First-principles data

Formula, Symmetry, Case, Method, Remark, Result
ferroelectric orthorhombic zirconium oxide, -, sodium interstitial, r2SCAN meta-GGA, may include the filling of a band, Na binding energy (one added atom) -3.93 eV; single-Na insertion potential -3.93 V
orthorhombic lead zirconium oxide, -, sodium interstitial, r2SCAN meta-GGA, "may include the filling of a band, with the framework broken", Na binding energy (one added atom) -1.74 eV
RhSr2O3, Immm, sodium interstitial, r2SCAN meta-GGA, may include the filling of a band, Na binding energy (one added atom) -1.58 eV; single-Na insertion potential -1.58 V
Ru2Lu2O7, Fd-3m, sodium interstitial, r2SCAN meta-GGA, may include the filling of a band, Na binding energy (one added atom) -0.84 eV; single-Na insertion potential -0.84 V
Ba3Zr2O7, I4/mmm, interstitial Na, r2SCAN meta-GGA, may include the filling of a band, Na binding energy (one added atom) -2.68 eV; single-Na insertion potential -2.68 V
Fe4DyBaO7, P1, sodium interstitial, r2SCAN+U, 4f moments left out, Na binding energy (one added atom) -0.61 eV; single-Na insertion potential -0.61 V; relaxation volume of one Na interstitial 9.2 Å3; difference in total cell magnetic moment (with minus without one interstitial Na atom) -3 Bohr magnetons